DFT results

low-density a-InGaZnO$_4$ model with ρ = 5.53 g·cm⁻³, O atom (bonded to 3 In; 3.44 Å from the defect) at interstitial H (charge -1; as a hydroxyl; nearest metals Ga at 2.4 Å, In at 2.8 Å, In at 2.8 Å, Ga at 2.9 Å and Zn at 2.9 Å) by r²SCAN (remark: not checked against measurements; a learned potential made the glass; it may ionize in a larger cell; metals trap two of the electrons, and in HSE06 such forms are almost never as stable as charge +1; includes a lasting rearrangement of the glass; without the cell's charged background, about 0.2 eV higher per unit of positive charge; with the core hole its sign may differ) → O 1s BE shift (initial state only) vs. mean O BE of the defect-free film -0.36 eV, O 1s BE shift (initial state only, same atom, defective minus pristine) 0.28 eV